| Crystal | Space group | Theory | Remark | net magnetization [μ_B/atom] |
|---|---|---|---|---|
| tetragonal Ta3Pd | P4/nmm | r²SCAN | - | 0.00 |
| tetragonal BiFeCl4 | P4/nnc | r²SCAN | - | 0.00 |
| tetragonal lithium orthovanadate | I-42m | r²SCAN+U | - | 0.00 |
| orthorhombic KGaTa3WTe4 | Immm | r²SCAN+rVV10 | - | 0.00 |
| LiGaTe2 | R32 | r²SCAN+rVV10 | - | 0.00 |
| monoclinic Ca7Mn16BeAs16 | Cm | HSE | - | 0.00 |
| BaMgPd | P4/nmm | r²SCAN | - | 0.00 |
| Sn2(OH)Cl2F3 | C2/m | r²SCAN+rVV10 | - | 0.00 |
| triclinic C32H34BO4N | P1 | r²SCAN+D4 | - | 0.00 |
| SrLaScIrSiO3 | P4/nmm | r²SCAN | - | 0.00 |
| tetragonal Sc7GeN7 | P4/mmm | r²SCAN | - | 0.00 |
| triclinic CdZn3In2Al2As4S4 | P1 | DFT-LDA | - | 0.00 |
| tetragonal NaAl3Ge | P4/nmm | r²SCAN+rVV10 | - | 0.00 |
| monoclinic Ca2Ti3Ge4 | P21/c | r²SCAN | - | 0.23 |
| trigonal PbSi23 | P3m1 | r²SCAN | - | 0.00 |
| Li7NbO6 | R3 | HSE | - | 0.00 |
| Ho2Ac(OH)9 | P63/m | r²SCAN | 4f moments left out | 0.00 |
| triclinic LaY3Hf2Ta2N10 | P1 | HSEsol | - | 0.00 |
| pseudobrookite Sc2TiO5 | - | HSE | - | 0.00 |
| monoclinic cadmium uranate | P21/c | r²SCANh | - | 0.00 |
| monoclinic Rh2SnTe | P21/c | r²SCAN+rVV10 | - | 0.00 |
| cubic Nd6Cu16Al7 | Fm-3m | r²SCAN | 4f moments left out; the magnetic order is undecided | 0.00 |
| orthorhombic Tl2InSe3 | Ibam | r²SCAN+rVV10 | - | 0.00 |
| NaSr3GeSe3 | I-43m | r²SCANh | - | 0.00 |